When the etch step F2(g) → F (on a further H) + F (on the site's neighbour Si), with the surface's Si-H parted, which frees HF (the first reaction of F2 near the Si-Si chain bond of (*Si)(*SiH)2SiF) on hydrogen-terminated silicon (110) with one Si-H bond per top-layer atom (1.25 nm² surface cell) is calculated with HSE06-D3(BJ)//r²SCAN+rVV10 (remark: its k-points omit Γ, so the gap may be too wide), the calculated pre-reaction bandgap of the thin slab with surface states is 2.51 eV, the energy of the highest occupied state of the initial slab, referenced to vacuum is -5.70 eV, the E$_{LUMO}$ (slab, before reaction, vs. vacuum) is -3.18 eV and the calculated post-reaction thin-slab bandgap (products adsorbed, surface states included) is 2.49 eV.
When the etch step (*O)Si(OH)3 + H2O(g) → *OH + Si(OH)4(g) (H2O breaking the last Si-O back bond, with a neighbouring group of the surface as the proton's relay; once the site has reacted with 2 H2O) on amorphous SiO$_{2}$ surface with a coverage of 4.1 OH/nm² (Si site, reactant r(Si-O) = 1.62, 1.63, 1.63, 1.63 Å, rupture of the 1.63 Å bond, A$_{cell}$ = 1.45 nm²) is calculated with HSE06-D3(BJ)//r²SCAN+rVV10 (remark: one patch of a glass that a learned potential made; one site of one small amorphous model; the surface is metastable, as it has a lower form), the calculated pre-reaction bandgap of the thin slab with surface states is 7.37 eV, the energy of the highest occupied state of the initial slab, referenced to vacuum is -8.79 eV, the E$_{LUMO}$ (slab, before reaction, vs. vacuum) is -1.41 eV, the calculated thin-slab band gap including surface states after the reaction step and removal of any gaseous product is 7.35 eV, the highest occupied energy level of the slab relative to vacuum after the reaction step and removal of any gaseous product is -8.91 eV and the E$_{LUMO}$ − E$_{vac}$ of the slab (after the step, any gaseous product desorbed) is -1.56 eV.